| crystal | theory | remark | result |
|---|---|---|---|
| Pmmn Ag3Sn(001) on Cmcm VB(010) | r²SCAN+rVV10 | - | work of separation 3.04 J/m^2; shortest nearest-neighbour distance across the interface 2.65 Å; contact potential difference Φ(Ag$_{3}$Sn) − Φ(VB) 0.506 eV |
| P$\bar{6}$m2 tungsten mononitride (0001)/P6$_{3}$/mmc molybdenum disulfide (0001) interface | r²SCAN+rVV10 | this method failed a lab check: work of separation | work of separation 1.72 J/m^2 |